DFT results

When CuScAs2O7 [C2] is calculated with r²SCAN, the mean electron effective mass is 0.48 m_e.
When C14H15BrO4S [No. 2] is calculated with r²SCAN+rVV10, the mean electron effective mass is 11.00 m_e.
When Rb3Au3Sb2 [No. 166] is calculated with r²SCAN+rVV10, the mean electron effective mass is 0.31 m_e.
When GdDyCu2O2S2 [No. 99] is calculated with r²SCAN, the mean electron effective mass is 0.38 m_e.
We ran r²SCAN+rVV10 on C8H13CdCl2N5O4 [No. 2] and found that its mean electron effective mass is 14.00 m_e.
When CdInO(AsO4) [No. 15] is calculated with r²SCAN, the mean electron effective mass is 0.30 m_e.
When K2B6H6 (potassium hexahydro-closo-hexaborate) [No. 225] is calculated with r²SCAN, the mean electron effective mass is 1.10 m_e.
When Cs2NaCuCl6 [No. 225] is calculated with r²SCAN+rVV10, the mean electron effective mass is 1.60 m_e.
We ran r²SCAN+rVV10 on C24H31KN4O16 [No. 2] and found that its mean electron effective mass is 26.00 m_e.
We ran r²SCAN on Pb7V4O8F18 [No. 14] and found that its mean electron effective mass is 15.00 m_e.
When SrCaNBr [No. 160] is calculated with r²SCAN, the mean electron effective mass is 0.58 m_e.
We ran r²SCAN on Na10YbSn12 [I-43m] and found that its mean electron effective mass is 0.58 m_e.